Computed values

At the r2SCAN meta-GGA level, the (312) surface plane of Fe$_4$Co$_4$C [I4/mmm] shows a γ$_{surf}$ of 2.40 J m⁻². According to r2SCAN meta-GGA, the (010) surface plane of DyMo$_2$Fe$_{10}$ [Immm] has a γ$_{surf}$ of 2.37 J m⁻². At the r2SCAN meta-GGA level, the (10-11) surface of ScBeCF [P63mc] (remark: may be polar) shows a γ$_{surf}$ of 1.71 J m⁻². At the r2SCAN+rVV10 level, the (210) surface plane of KVH$_3$ [Pm$\bar{3}$m] shows a γ$_{surf}$ of 1.04 J m⁻².